{"compound": "CoF8Zn3", "space_group": "No. 12", "method": "DFT-PBEsol", "remark": "doubtful", "hole effective mass m_h* harmonically averaged over directions [mₑ]": 8.889}
{"compound": "CsAcS2", "space_group": "R-3m", "system": "(11-20) surface, 8.9 Å film", "method": "HSEsol", "calculated bandgap [eV]": 3.20}
{"compound": "cubic tin monotelluride(11-20)", "system": "17.8 Å thick film", "method": "DFT-r2SCAN", "calculated lowest direct bandgap [eV]": 0.436, "experimental value": "bulk SnTe (Fm-3m): band gap = 0.18 eV"}
{"compound": "Y2PdAuAl4", "space_group": "Amm2", "system": "(010) surface, 8.7 Å film", "method": "WC", "work function Φ [eV]": 3.70}